Calculated properties

BaCaSn2O6 (space group Imm2) / PBEsol (remark: doubtful) / directionally averaged hole effective mass (harmonic mean): 2.143 m_0
Au2Al2Se3Te (space group C2) / r2SCAN (remark: doubtful) / directionally averaged hole effective mass (harmonic mean): 0.565 m_0
ScGeSe3 (space group No. 148) / rVV10 (remark: doubtful: two programs disagree under rVV10) / directionally averaged hole effective mass (harmonic mean): 0.851 m_0
InAsS4 (space group No. 82) / r2SCAN / directionally averaged hole effective mass (harmonic mean): 0.978 m_0